DFT results

* In-Ga-Zn oxide (amorphous, 1:2:1 metal atomic ratio), O vacancy holding two H (charge +2): DFT (r2SCAN) (remark: not checked against measurements; a learned potential made the glass; without the cell's charged background, about 0.2 eV higher per unit of positive charge; with the core hole its sign may differ; some sites include a lasting rearrangement of the glass) mean of 4 per-site averages of the initial-state O 1s XPS binding energy shift for non-hydroxyl oxygen within 4 Å of the defect, with respect to the same atoms in its absence 0.17 eV, O 1s core-level shift ΔEB in the initial-state approximation, averaged over O within 4 Å of the defect excluding hydroxyl groups and referenced to those atoms without the defect (lowest value among 4 sites) 0.07 eV, ΔBE(O 1s) (initial state, with defect minus without for the same atoms, mean over non-OH O at r ≤ 4 Å from the defect, max over 4 sites) 0.36 eV
* Ga-substituted m-phase ZrO2 (P21/c) with a Ga cation fraction of 6.25% and a compensating O-vacancy fraction of 1.56%, zero external stress, random alloy modelled by one Zr30Ga2O63 SQS: HSE06 on r²SCAN+rVV10 geometries (remark: not checked against measurements) relative energy with respect to the ferroelectric Pca2_1 phase -58.5 meV per formula unit
* the gas-phase dissociative electron attachment e⁻ + InF3(py) → InF2(py)⁻ (as loosely held pieces) + F, py: pyridine: ωB97M-V//ωB97X-D3(BJ) (remark: not checked against measurements) minimum energy thermochemically required for the reaction at 0 K 2.29 eV
* cubic indium(III) oxide, Ga atom occupying an In lattice site (Ga_In), charge 0, on the In site with 6 O at 2.18 Å, atom: O with 1 Ga at 2.05 Å and 3 In at 2.15 to 2.23 Å, 2.0 Å from the defect: HSE06 ΔSCF on r²SCAN geometries (remark: such values missed their lab check) binding-energy shift of the O 1s photoemission peak from its position in the defect-free material -0.07 eV
* amorphous TiO2 with 4.1 OH per nm², reaction [C6H6N]* + TiCl4 → Cl* + [C6H6N]TiCl3 at a full inhibitor layer of aniline (bound by aniline + OH* → C6H6N* + H2O; 2.7 per nm²), less one molecule per cell,, 1.46 nm² cell: rev-vdW-DF2//r²SCAN+rVV10 (remark: not checked against measurements; in the adsorbed product the ligand only bridges to the surface; one patch of a glass that a learned potential made) energy of the adsorbed products relative to the separated reactants -0.83 eV
* otherwise H-terminated GaN(0001), reaction GaCl(g) + NH2* → NH(GaHCl)* (insertion in a surface bond) at a surface Ga atom, θ_H = 0.75 ML, neighbouring Ga site occupied by H, cell area 1.05 nm²: ωB97M-V//r²SCAN+rVV10 (remark: not checked against measurements; the surface rearranged as it relaxed) energy of adsorption before reaction, with negative values for bound states -1.94 eV, reaction energy ΔE, separated reactants → product -0.67 eV
* cubic tantalum monocarbide: PBEsol + Boltzmann transport with electron-phonon scattering (remark: the same calculation in r2SCAN missed its lab check; the phonons aren't converged) resistivity due to electron-phonon scattering at 295 K 15.3 μΩ·cm, carrier mean free path of the electrons at 295 K, as the ρλ product over the electron-phonon resistivity 4.54 nm
* amorphous indium zinc oxide with an atomic In:Zn ratio of 1:2, Zn atom (bonded to 3 O; 3.35 Å from the defect) at interstitial H (charge +1; as a hydroxyl; nearest metals Zn at 2.4 Å, Zn at 2.6 Å, Zn at 2.6 Å, In at 2.7 Å and In at 2.8 Å): DFT (r2SCAN) (remark: such values missed their lab check; a learned potential made the glass) C_Q(⁶⁷Zn) 52.9 MHz, η (EFG) 0.08
* Σ3 (112)[1-10] symmetric tilt grain boundary of CsCl-structured NiAl with substitutional Ti on Al sites, 2.49 solute atoms/nm²: PBEsol + Landauer transport (remark: the same calculation in r2SCAN missed its lab check on pure metals' clean boundaries; may not be converged) additional specific resistance due to the solute 0.275 fΩ m², specific resistance (resistance × area) 0.556 fΩ m², mean electron reflectance 36.9 %, conductance per area from the Landauer formula 0.6632 ×10¹⁵ S/m²
* isolated system of one neutral xenon atom and one neutral rhenium atom, CM-frame energies, classical scattering off the repulsive wall of the lowest electronic state found: scalar-relativistic CCSD(T) (remark: not checked against measurements) diffusion cross section at 100 eV 5.99 Å², diffusion cross section at 300 eV 3.86 Å², diffusion cross section at 1000 eV 2.20 Å², diffusion cross section at 3000 eV 1.23 Å²
* gas-phase reaction [Ga(SH)3]2 → 2 Ga(SH)3: a collision-limit estimate on ωB97M(2)//PBE0-D3(BJ) (remark: not checked against measurements) log10 of an upper bound on the high-pressure rate constant in s⁻¹ at 200 °C 8.5, log10 of an upper bound on the high-pressure rate constant in s⁻¹ at 300 °C 10.3, log10 of an upper bound on the high-pressure rate constant in s⁻¹ at 400 °C 11.6
* Si4O5N2 on Si(001), Si dangling bond (backed by three Si, a model of the Pb1 centre) near the interface, 1.0 Å into the Si from interface 2, total charge 0, reaction: Si-H + H′2 → Si-H′ + HH′: r²SCAN + harmonic transition-state theory (remark: one path at one site in one model; an end point may not be fully relaxed; only H's modes are counted; no tunnelling; the same calculation in HSE06 missed its lab check) kf,H/kf,D at 125 °C 3.3, kf,H/kf,D at 400 °C 2.3, factor by which the reverse reaction is faster with hydrogen than with deuterium at 125 °C 3.3, factor by which the reverse reaction is faster with hydrogen than with deuterium at 400 °C 2.3
* a shorted capacitor of tetragonal (P4mm) BaTiO3 (001) between Au(001) electrodes, 17 cation planes thick, ending in BaO, fcc Au strained to fit the film, abrupt single-domain model, at the interface that the polarization points away from: r²SCAN+rVV10 (remark: not checked against measurements) distance along the interface normal from the film's last cations to the 1st electrode layer 2.79 Å, interface-plane rumpling on the electrode side 0.65 Å, net Bader charge on the half of the electrode adjacent to the interface -0.06 e/nm², mean QTAIM charge of the outermost O atoms in the film -1.24 e, z(outermost O) − z(outermost cations) in the film (z pointing outward) 0.18 Å
* monoclinic hafnia (P21/c), Rh interstitial (Rh_i), N↑ − N↓ equivalent to 0 μB at q = +1 and 1 μB at q = 0: hybrid DFT (HSE06) (remark: one charge is never the lowest (negative U); a lower electronic state was found; such energies were too low in their lab check) optical ionization energy (vertical) for electron detrapping from charge 0 2.92 eV
* Fe in place of Ti paired with a vacancy of O at the head-to-tail 90° domain wall on (101) in tetragonal PbTiO3, charge +1, defect at (0.5, 0.5, 0.5) and (0.5, 0.5, 1) of the non-polar parent's cell, one defect per 89 Å² of wall: r²SCAN on r²SCAN+rVV10 geometries (remark: not checked against measurements; the periodic cell distorts the wall's potential step; uncorrected for its images' field, which can attract the wall) E_bind (defect–wall, positive when attractive) 0.109 eV, absolute difference in defect energy between the two domains 0.504 eV
* initially bare amorphous InGaZnO4, after replacing 1.7 O per nm² by 2 Cl each, removal of one surface atom as GaCl3(g), 1.16 nm² cell: r²SCAN+rVV10 (remark: not checked against measurements; an upper bound; one patch of a glass that a learned potential made) removal energy of the most easily removed site found, with surface species providing any ligands 5.23 eV